Calculated properties

| compound | case | theory | remark | ¹⁷O NMR quadrupolar coupling parameter C_Q [MHz] |
|---|---|---|---|---|
| amorphous InGaZnO4 of low density (5.24 g/cm³) | O atom (bonded to 2 In and 2 Zn at 1.97 to 2.26 Å), defect-free, quenched sample 7 | r2SCAN with semicore states | such values missed their lab check; a learned potential made the glass | -1.77 |